Simulation summary

bare cubic TaN(100), recoil ejection of N from the surface, 25° off-normal (outward) kick at a random open azimuth to the topmost N with 5 N-Ta bonds to the surface, 10.02 eV, one trajectory, 0.77 nm² cell, 0 K / r²SCAN molecular dynamics / local magnetic moment in the atomic spheres of the N at 5.43 fs: 0.01 μ_B / local magnetic moment in the atomic spheres of the N at 10.38 fs: 0.01 μ_B / local magnetic moment in the atomic spheres of the N at 15.91 fs: 0.52 μ_B / local magnetic moment in the atomic spheres of the N at 23.6 fs: 1.09 μ_B / local magnetic moment in the atomic spheres of the N at 35.5 fs: 1.48 μ_B / local magnetic moment in the atomic spheres of the N at 50.67 fs: 1.68 μ_B